Simulation summary

| Compound | Symmetry | Functional | Lowest optical phonon at the zone centre (negative if imaginary) [cm⁻¹] |
|---|---|---|---|
| In₄GaN₂As₃ | R3m, #160 | PET-OMat-S (machine-learned potential) | 29.29 |